Computed values

DFT (PBEsol) run on α-cristobalite SiO2(101) with 4.9 single silanols per nm², band of the O-H stretch of OH bonded to Si (one mode per cell) at the reacting site after the step O-SiMe3* + SiCl4 → O-SiCl3* + SiMe3Cl (earlier: SiMe3(NMe2) binds at O-H and loses NMe2 as HNMe2), 1.6 nm² cell (remark: such values missed their lab check in r2SCAN+rVV10; the product may have lower forms) finished: harmonic vibrational wavenumber ν̃ = 3745 cm-1